Calculations on Ni2AuGa (space group P4/mmm) (+1.2% equibiaxial strain in (001)) with DFT (r2SCAN) yield an electronic DOS in a window of about ±0.2 eV centered on the Fermi energy of 0.429 states/eV per atom, an average Fermi velocity of 2.367 10⁵ m/s, a strain energy Es of 1.879 meV atom⁻¹ and an average in-plane normal stress (+ tensile, − compressive) of 2.020 GPa.